Calculated properties

According to DFT (r2SCAN), 4H-SiC (P63mc) with Pb on 6.25% of the C sites (3.0×10²¹ cm⁻³) (periodic array of neutral dopants, site beside 4 Si (hexagonal), at the undoped r2SCAN lattice, site symmetry 3m) (remark: not checked against measurements; the structure may be peculiar to so small a cell; another form is close in energy, and other methods may prefer it) has a lattice strain along c if the cell were freed of 3.534 %, a lattice strain perpendicular to c if the cell were freed of 1.878 %, a linear lattice strain per dopant density of 8.04 Å³ and a computed change in the band gap from the dopants' lattice strain alone of -0.080 eV.